Calculated properties

Compound; System; Method; Remark; a_iso(¹¹⁵In) [MHz]; Weakest principal hyperfine coupling to the indium-115 nucleus [MHz]; Middle eigenvalue of the In-115 hyperfine matrix (ordered by magnitude) [MHz]; Largest-magnitude eigenvalue of the In-115 hyperfine matrix [MHz]
low-density amorphous InGaZnO₄ (5.24 g/cm³); "In atom (neighbours O at 2.05, 2.07, 2.08, 2.10 and 2.30 Å; nearest metal In at 3.39 Å; 5.14 Å from the defect) at an O vacancy (charge +1; the missing O was bonded to 2 In and 1 Ga; nearest metals In at 1.9 Å, In at 2.0 Å, Ga at 2.1 Å, Ga at 2.9 Å and In at 3.5 Å)"; HSE06 on r2SCAN geometries; "not checked against measurements; a learned potential made the glass; this method's Ga and In couplings were 30 to 70% too small in two measured radicals; the isotropic part lacks core polarization; this form is never the stable one in HSE06"; 68.0; 64.2; 64.5; 75.2
In-Ga-Zn oxide (amorphous, 1:1:4 metal atomic ratio); "In atom (neighbours O at 2.10, 2.12, 2.14, 2.24, 2.46 and 2.50 Å; nearest metal Zn at 3.05 Å; 4.4 Å from the defect) at an O vacancy (charge +1; the missing O was bonded to 1 In and 2 Zn; nearest metals Zn at 1.6 Å, Zn at 1.7 Å, Zn at 2.7 Å, In at 3.0 Å and In at 3.1 Å)"; r²SCAN; "not checked against measurements; a learned potential made the glass; it may ionize in a larger cell; this method's Ga and In couplings were 30 to 70% too small in two measured radicals; the isotropic part lacks core polarization; this form is never the stable one in HSE06"; 44.1; 43.3; 43.7; 45.4
In-Ga-Zn oxide (amorphous, 3:1:2 metal atomic ratio); "In atom (neighbours O at 2.14, 2.16, 2.18, 2.30, 2.39 and 2.54 Å; nearest metal In at 3.04 Å; 4.88 Å from the defect) at an O vacancy (charge +1; the missing O was bonded to 3 In and 1 Ga; nearest metals In at 2.0 Å, In at 2.2 Å, In at 2.3 Å, Ga at 2.9 Å and Zn at 3.2 Å)"; HSE06 on r2SCAN geometries; "not checked against measurements; a learned potential made the glass; this method's Ga and In couplings were 30 to 70% too small in two measured radicals; the isotropic part lacks core polarization; this form is never the stable one in HSE06"; 52.3; 51.8; 52.2; 52.8